First-principles data

Q: What does r2SCAN meta-GGA give for V_O defect in amorphous In-W-Zn oxide, In/W/Zn = 3/1/2 (site-averaged value) (remark: a learned potential made the glass; not checked against measurements; the RPA puts such levels lower in energy; single trapped electrons weren't searched, and may be lower in hybrids; at some sites another trap is over 1 eV lower)?
A: The thermodynamic +2/0 transition level measured down from the CBM, both charges on a single site is 0.22 eV.

Task: estimate the RPBE result for H diffusion along the coincidence interface of Ir(111) with TiN(001) (16:11 coincidence cell, rotation angle 4.3°, TiN strained by 3.6% and 0.3%) (remark: the same calculation in r2SCAN missed its lab check; an idealized interface).
Answer: interstitial H E<sub>m</sub> ∥ [-101] 0.27 eV and interstitial H E<sub>m</sub> ∥ [1-21] 0.27 eV

Task: estimate the PBEsol on HSE06 geometries result for Cd on Si's site in beta-Si3N4 (P63/m) (charge 0, spin 1, about Cs symmetry, nucleus: Si with 4 N at 1.72 to 1.73 Å, 1.73 Å from the atom with the most spin).
Answer: Voronoi spin population of the atom 0.002 electrons

Q: What does PBEsol ΔSCF on r2SCAN+rVV10 geometries give for a Zr atom (in C7H10NZr; bonded to N and 6 C, and to 2 O of the surface) of the adsorbed product of the step O-Zr(C5H5)(NMe2)2* → O-Zr(C5H5)(NMeCH2)* + HNMe2 (earlier: ZrCp(NMe2)3 binds at O-H and loses NMe2 as HNMe2) on hydroxyl-covered monoclinic ZrO<sub>2</sub>(-111) with a bridging OH density of 4.5 × 10¹⁴ cm⁻² (coverage 0.75 × 10¹⁴ cm⁻²) (remark: its lab check passed, but had no case like this; its calibration, in a metal, may not carry over; the product may have lower forms; less sure for a transition metal in a compound)?
A: The Zr 3d5/2 core ionization energy (relative to the vacuum level of the surface with no adsorbate, calibrated using one experimental peak) is 184.72 eV.

Q: What does PBE0-D3(BJ) give for the gas-phase reaction Lu(OMe)3 → Lu(OMe)2 + OMe (remark: not checked against measurements)?
A: The ΔrS(298 K, 1 bar) is 161 J/(mol K).

Task: estimate the HSE06 on r2SCAN geometries result for an O atom (bonded to 4 In at 2.09 to 2.26 Å) in amorphous In2O3 (defect-free, quenched sample 7) (remark: such values missed their lab check; a learned potential made the glass).
Answer: ¹⁷O C_Q 2.53 MHz

Task: estimate the r2SCAN+rVV10 in VASP result for MoO<sub>2</sub>Cl<sub>2</sub>/H:4H-SiC(000-1), with each top-layer C bonded to a single H (molecular adsorbate, areal density 1.02 nm⁻²) (remark: not checked against measurements; the gap nearly closes, so it's sensitive to the cell and method).
Answer: E<sub>ad</sub> (negative values indicate attraction to the surface) -0.39 eV

Q: What does DD-r2SCAN give for Au on Si's site next to interstitial Li in diamond cubic Si (Fd-3m) (net spin 3 μB at charge +1 and 2 μB at charge 0) (remark: the spin is unsure; such values missed their lab check)?
A: The vertical optical emission energy, conduction band to defect, charge +1 before capture is 0.80 eV, the vertical photoionization energy for electron emission from charge state 0 is 0.98 eV, the vertical emission energy for radiative capture of a hole by the defect in charge state 0 is 0.17 eV and the vertical excitation energy from the VBM to the defect level, initial charge state +1 is 0.34 eV.

Q: What does r2SCAN meta-GGA give for a freestanding 1.28-nm-thick (100)-oriented thin film of NiSi (Pnma) (20 atomic planes, both sides ending in Si 0.87 Å above the adjacent Ni plane as cut, ordered F overlayer adsorbed on the upper side at 5.4 atoms nm⁻², current in the [001] direction at 300 K) (remark: not checked against measurements)?
A: The ballistic conductance divided by width (G<sub>b</sub>/W) is 5.31 G₀/nm, the ballistic conductance normalised to cross-sectional area is 0.322 ×10¹⁵ S/m², the specific ballistic conductance (G/A) divided by its bulk value is 0.640, the ratio of electrical conductivity to that of the bulk for a common constant relaxation time is 0.269 and the G<sub>bal</sub>/G<sub>bal</sub>,clean along the same crystal direction is 0.843.

Q: What does r2SCAN meta-GGA give for substitutional niobium on an palladium site in a-Pd<sub>80</sub>Si<sub>20</sub> (sample mean, one value per site) (remark: not checked against measurements; a learned potential made the glass)?
A: The E<sub>sub</sub> with μ_Nb and μ_Pd set to the bulk elements is 0.12 eV.

Q: What does r2SCAN meta-GGA give for an O atom (neighbours Ga at 1.84 Å (which has 4 O), Zn at 1.88 Å (4 O), Zn at 1.90 Å (4 O)) in amorphous Ga-Zn oxide (Ga:Zn = 1:2) (defect-free, quenched sample 5) (remark: not checked against measurements; a learned potential made the glass)?
A: The O 1s XPS binding energy shift (initial-state approximation) referenced to the mean of all O sites in the defect-free film is -0.04 eV.

Q: What does PBEsol on HSE06 geometries give for Ag<sub>Al</sub> in wurtzite AlN (P6<sub>3</sub>mc) (S = 3/2 center, net charge +1, symmetry ~C3v)?
A: The sum of Ag atomic spin populations is 0.60 electrons, the sum of Al atomic spin populations is 0.10 electrons and the sum of N atomic spin populations is 2.29 electrons.